DFT results

amorphous As2Se3, reaction Se-Se + HCl → Se-Cl + H-Se of one molecule with one Se-Se bond, at one 2.36 Å bond picked for a low transition state, with the attacked Se bonded to 1 Se and 1 As, and the leaving Se to 1 Se and 1 As at an angle of 99° to the bond, in the product | r2SCAN+rVV10 (remark: a learned potential made the glass) | net charge on the attacked Se by Bader partitioning 0.09 e | Bader charge on the leaving Se atom -0.10 e | Bader charge of the chlorine from the molecule -0.38 e | QTAIM charge of the transferred H atom -0.02 e